Relaxed structures from a DFT study of an ordered monolayer of the phosphonic acid C10H6F17O3P (R-PO(OH)2 → RPO3H* + ½ H2, R = 1H,1H,2H,2H-perfluorodecyl) on bare NiAl(110)

They can include metastable forms, forms that only their symmetry keeps from distorting, and reference structures, such as a clean host or a free molecule. Many lattices were held, and may come from another functional. Learned potentials proposed many of the starting structures, and made any amorphous part.

A slab (28 Al, 20 C, 34 F, 10 H, 28 Ni, 6 O and 2 P atoms), relaxed in rev-vdW-DF2 with the first 28 atoms held:
128
Lattice="-8.5724 4.0411 0 -2.8575 -8.0821 0 0 0 42" pbc="T T F"
Ni -5.715 -6.061 1
Ni -2.857 -6.061 1
Al -10.001 -4.041 1
Al -7.144 -4.041 1
Al -4.286 -4.041 1
Al -1.429 -4.041 1
Ni -8.572 -2.02 1
Ni -5.715 -2.02 1
Ni -2.857 -2.02 1
Al -7.144 0 1
Al -4.286 0 1
Al -1.429 0 1
Ni -8.572 2.021 1
Ni -5.715 2.021 1
Al -4.286 -6.061 3.021
Ni -8.572 -4.041 3.021
Ni -5.715 -4.041 3.021
Ni -2.857 -4.041 3.021
Al -10.001 -2.021 3.021
Al -7.144 -2.021 3.021
Al -4.286 -2.02 3.021
Al -1.429 -2.02 3.021
Ni -8.572 0 3.021
Ni -5.715 0 3.021
Ni -2.857 0 3.021
Ni 0 0 3.021
Al -7.144 2.021 3.021
Al -4.286 2.021 3.021
Ni -5.718 -6.066 4.991
Al -7.114 -4.029 4.991
Al -4.283 -4.041 5.044
Al -9.991 0.005 5.037
Al -7.15 -0.002 5.044
Al -1.462 -0.007 4.992
Ni -2.842 -6.066 5.08
Al -10.004 -4.032 5.095
Ni -8.567 -2.016 5.102
Ni -5.71 -2.005 5.148
Ni -2.883 -2.029 5.071
Al -4.291 0.003 5.05
Ni -8.559 2.027 5.061
Ni -5.728 2.041 5.06
Ni -2.84 -4.06 6.945
Ni -8.408 -4.002 6.884
Ni -5.734 -4.022 6.93
Ni -0.173 0.006 6.886
Ni -8.562 -0.002 6.979
Ni -5.733 0.028 6.952
Ni -2.844 -0.006 6.955
Al -4.343 -6.019 7.166
Al -1.435 -2.057 7.187
Al -4.249 1.998 7.157
Al -10.014 -2.018 7.343
Al -7.141 2.04 7.297
Al -4.242 -2.03 7.414
Al -7.136 -1.981 7.5
O -6.88 2.846 8.957
O -10.309 -2.694 9.066
O -4.367 -2.055 9.275
H -5.557 0.431 9.362
O -6.916 -2.103 9.461
P -9.939 -3.977 9.827
P -5.582 -1.61 10.098
H -7.961 -3.117 10.198
O -5.617 -0.024 10.255
F -5.529 -4.743 10.542
H -0.748 -0.288 10.516
O -8.635 -3.71 10.671
H -8.222 1.52 10.68
C -8.346 3.67 11.027
C -8.085 2.235 11.508
F -2.806 1.067 11.711
C -5.376 -2.088 11.829
C -5.387 -4.655 11.914
H -11.18 -3.681 11.851
H -7.05 2.121 11.866
H -4.285 -2.063 11.993
F -9.023 -0.49 12.09
F -4.03 -4.728 12.179
H -7.073 -3.409 12.242
F -1.757 -2.12 12.248
F -7.401 -5.824 12.421
C -5.99 -3.363 12.415
H -5.801 -1.242 12.388
C -6.035 -5.959 12.494
C -9.004 1.83 12.633
C -8.728 0.374 13.115
F -7.38 0.286 13.382
H -5.841 -3.325 13.504
F -4.222 -0.14 13.707
F -8.841 2.66 13.726
F -10.311 -2.283 13.881
F -4.429 -6.907 13.985
C -5.66 -6.326 13.978
F -2.234 -3.818 14.295
F -8.135 -2.084 14.262
C -9.486 -0.098 14.395
C -9.376 -1.649 14.645
C -3.835 0.777 14.644
F -5.606 -5.191 14.746
F -4.924 1.497 15.04
F -9.168 -4.299 15.443
F -2.473 -1.012 15.417
F -8.956 0.554 15.471
F -5.45 -1.071 15.928
C -3.288 -0.019 15.876
F -11.21 -3.787 16.138
C -9.58 -2.047 16.146
C -9.882 -3.574 16.354
F -2.048 -5.369 16.659
F -3.902 -2.992 16.734
C -4.429 -0.669 16.746
F -2.566 0.824 16.669
F -8.437 -1.73 16.823
F -7.278 1.759 17.204
C -3.953 -1.914 17.568
F -4.904 0.274 17.608
F -8.166 -4.31 17.837
C -9.51 -4.088 17.788
F -2.705 -1.676 18.066
C -7.369 2.67 18.2
F -6.17 -2.328 18.374
F -8.67 2.895 18.474
F -9.842 -3.136 18.711
C -4.879 -2.282 18.772
F -4.524 -3.498 19.242
F -6.776 2.17 19.306
F -4.756 -1.383 19.77

A slab (28 Al, 20 C, 34 F, 10 H, 28 Ni, 6 O and 2 P atoms), relaxed in rev-vdW-DF2 with the first 28 atoms held:
128
Lattice="-8.5724 4.0411 0 -2.8575 -8.0821 0 0 0 42" pbc="T T F"
Ni -5.715 -6.061 1
Ni -2.857 -6.061 1
Al -10.001 -4.041 1
Al -7.144 -4.041 1
Al -4.286 -4.041 1
Al -1.429 -4.041 1
Ni -8.572 -2.02 1
Ni -5.715 -2.02 1
Ni -2.857 -2.02 1
Al -7.144 0 1
Al -4.286 0 1
Al -1.429 0 1
Ni -8.572 2.021 1
Ni -5.715 2.021 1
Al -4.286 -6.061 3.021
Ni -8.572 -4.041 3.021
Ni -5.715 -4.041 3.021
Ni -2.857 -4.041 3.021
Al -10.001 -2.021 3.021
Al -7.144 -2.021 3.021
Al -4.286 -2.02 3.021
Al -1.429 -2.02 3.021
Ni -8.572 0 3.021
Ni -5.715 0 3.021
Ni -2.857 0 3.021
Ni 0 0 3.021
Al -7.144 2.021 3.021
Al -4.286 2.021 3.021
Ni -5.716 -6.066 4.992
Al -7.113 -4.031 4.991
Al -4.281 -4.042 5.047
Al -9.988 0.003 5.038
Al -7.153 -0.004 5.04
Al -1.459 -0.006 4.99
Ni -2.839 -6.067 5.081
Al -10.003 -4.032 5.096
Ni -8.567 -2.018 5.1
Ni -5.713 -2.006 5.148
Ni -2.881 -2.03 5.071
Al -4.291 0.002 5.053
Ni -8.557 2.025 5.061
Ni -5.73 2.04 5.058
Ni -2.831 -4.066 6.947
Ni -8.408 -4.002 6.886
Ni -5.736 -4.025 6.932
Ni -5.75 0.027 6.947
Ni -2.833 -0.003 6.948
Ni -0.169 0.006 6.887
Ni -8.557 -0.011 6.984
Al -4.34 -6.018 7.17
Al -1.429 -2.06 7.181
Al -4.252 1.994 7.156
Al -7.141 2.044 7.303
Al -10.011 -2.027 7.367
Al -4.24 -2.028 7.387
Al -7.132 -1.99 7.528
O -6.915 2.82 8.98
O -10.296 -2.712 9.09
O -4.339 -2.008 9.243
H -5.681 0.437 9.281
O -6.877 -2.127 9.492
P -9.939 -4 9.851
P -5.546 -1.574 10.087
H -7.937 -3.181 10.212
O -5.65 0.009 10.191
H -0.754 -0.175 10.589
H -8.458 1.538 10.61
O -8.624 -3.755 10.683
F -5.845 -4.633 10.757
C -8.35 3.672 11.064
C -8.209 2.193 11.463
H -4.136 -2.291 11.829
C -5.202 -2.013 11.815
H -7.174 1.957 11.757
H -11.104 -3.734 11.928
F -4.143 1.57 11.876
C -5.732 -4.484 12.123
F -9.818 -0.397 12.096
F -1.856 -1.912 12.344
F -4.417 -4.805 12.425
H -7.125 -2.893 12.363
H -5.292 -1.064 12.363
C -6.054 -3.063 12.53
C -9.106 1.826 12.62
C -6.668 -5.566 12.797
F -7.742 -0.126 12.831
C -9.041 0.3 12.982
F -7.825 -4.951 13.224
H -5.884 -2.986 13.617
F -2.318 0.841 13.593
F -8.765 2.551 13.747
C -6.075 -6.312 14.036
F -8.777 -2.302 14.03
F -5.355 0.645 14.092
F -2.38 -5.967 14.233
C -9.488 -0.047 14.437
F -2.082 -3.431 14.701
C -9.721 -1.577 14.705
F -5.431 -5.421 14.849
F -3.735 -1.241 14.772
C -4.329 1.052 14.903
F -8.519 0.392 15.295
F -9.918 -4.237 15.629
C -3.816 -0.211 15.671
F -4.818 1.95 15.804
C -9.628 -1.949 16.229
F -2.578 0.039 16.174
F -5.185 -2.937 16.348
F -6.048 -0.471 16.492
F -3.056 -7.217 16.569
C -10.274 -3.327 16.582
F -8.31 -1.996 16.581
C -4.746 -0.65 16.857
F -10.255 -0.977 16.953
F -3.216 -2.448 17.261
C -4.549 -2.15 17.266
F -8.136 2.125 17.577
F -8.593 -4.403 17.896
F -4.481 0.142 17.936
C -9.851 -3.887 17.983
C -7.937 3.07 18.524
C -5.107 -2.524 18.677
F -5.101 -3.87 18.803
F -6.375 -2.076 18.82
F -9.85 -2.872 18.898
F -0.558 -0.465 18.898
F -7.358 2.493 19.599
F -4.338 -1.997 19.652

A slab (28 Al, 20 C, 34 F, 10 H, 28 Ni, 6 O and 2 P atoms), relaxed in rev-vdW-DF2 with the first 28 atoms held:
128
Lattice="8.5724 8.0821 0 -5.7149 4.0411 0 0 0 42" pbc="T T F"
Ni -2.857 2.021 1
Ni 0 2.021 1
Al -4.286 4.041 1
Al -1.429 4.041 1
Al 1.429 4.041 1
Al 4.286 4.041 1
Ni -2.857 6.062 1
Ni 0 6.062 1
Ni 2.857 6.062 1
Ni 5.715 6.062 1
Al 1.429 8.082 1
Al 4.286 8.082 1
Al 7.144 8.082 1
Ni 2.857 10.103 1
Ni 0 0 3.021
Al -1.429 2.021 3.021
Al 1.429 2.021 3.021
Ni -2.857 4.041 3.021
Ni 0 4.041 3.021
Ni 2.858 4.041 3.021
Al -1.429 6.062 3.021
Al 1.429 6.062 3.021
Al 4.286 6.062 3.021
Ni 0 8.082 3.021
Ni 2.857 8.082 3.021
Ni 5.715 8.082 3.021
Al 1.429 10.103 3.021
Al 4.286 10.103 3.021
Ni -2.854 2.017 4.997
Al -1.427 4.045 5.031
Al 1.414 4.045 5.028
Al 1.438 8.079 5.004
Al 7.139 8.081 5.018
Ni 2.856 10.102 4.994
Ni 0.004 2.019 5.06
Al -4.289 4.042 5.055
Ni 0.005 6.066 5.062
Ni 2.851 6.066 5.122
Ni 5.703 6.057 5.072
Al -1.421 8.077 5.077
Al 4.291 8.078 5.055
Ni -2.853 6.061 5.159
Ni -2.827 4.031 6.927
Ni 2.786 4.057 6.909
Ni 0.112 8.041 6.939
Ni 2.82 8.068 6.933
Ni 5.754 8.087 6.942
Ni 8.517 8.068 6.932
Ni -0.009 4.072 6.952
Al 4.282 10.097 7.136
Al -1.455 2.037 7.184
Al 1.467 10.091 7.169
Al 1.346 2.008 7.317
Al 4.346 6.025 7.324
Al -1.395 6.095 7.397
Al 1.43 6.019 7.622
O 1.468 1.756 9.149
O 4.338 6.205 9.173
O -1.745 6.333 9.208
H 2.836 8.629 9.197
O 1.842 5.958 9.55
P -3.047 6.192 10.019
P 3.149 6.65 10.046
O 2.98 8.225 10.108
H 2.007 4.247 10.242
O 2.342 3.488 10.801
H -2.624 4.018 10.77
H 5.678 6.407 11.235
C -2.764 4.975 11.306
H -0.689 5.626 11.46
C 3.555 6.251 11.749
H -3.666 4.889 11.933
H 3.428 5.165 11.865
C -1.52 5.34 12.125
C 5.004 6.663 12.068
F -0.492 3.182 12.203
H 5.079 7.746 12.249
H 2.836 6.755 12.413
F 2.077 10.095 12.681
H -1.73 6.198 12.783
C -1.033 4.188 12.984
F -0.228 8.595 13.046
F 0.93 5.471 13.302
C 5.495 5.919 13.293
F -2.066 3.624 13.7
C 1.222 10.37 13.722
F 1.823 3.084 13.884
F 6.924 7.684 13.93
C 0.05 4.671 13.994
F 4.66 6.138 14.369
F 4.079 9.164 14.516
C 0.895 3.597 14.751
F -0.591 5.439 14.928
F 1.671 8.321 14.869
F 3.587 11.284 14.943
C 1.792 9.676 15.004
F 0.088 2.58 15.161
C 3.311 9.993 15.288
F 3.853 3.676 15.476
F 1.985 5.502 15.733
C 1.622 4.214 16.015
F 1.051 10.078 16.077
F -2.685 2.498 16.249
C 2.919 3.45 16.443
F -3.074 6.152 16.503
F 5.653 8.428 16.731
C 3.697 9.79 16.796
F 0.729 4.224 17.044
C 5.24 9.688 17.053
F 0.031 7.275 17.19
F 3.108 8.643 17.249
F 3.214 10.854 17.501
C 3.514 3.904 17.823
F 3.733 5.254 17.769
F -0.604 1.646 18.012
C -0.858 7.238 18.223
F -1.137 5.936 18.523
C 5.64 9.99 18.539
F -2.916 3.258 18.721
F 2.604 3.643 18.804
C -1.532 1.347 18.952
F 6.99 8.092 19.116
F 0.367 9.09 19.148
F 4.715 9.438 19.382
C -0.131 7.873 19.457
F 0.895 7.064 19.806
F -1.16 1.91 20.123
F -0.969 7.993 20.51
